DFT results

tetragonal Zn₂TeS (I4̄2d) was studied in r2SCAN+rVV10, where its average volume per atom equals 23.4 A^3/atom.
Within r2SCAN+rVV10, LaTh3C4 (Pm-3m) is found to have a modulus of elasticity in shear of 61 GPa and an elastic modulus of 160 GPa.
HfZrSi2Se2 (P4mm) was studied in r²SCAN, where its E_f equals -1.15 eV/atom.
The (010) surface of monoclinic boron selenide (Cc) was studied in r²SCAN, where its surface energy γ equals 0.44 J m⁻².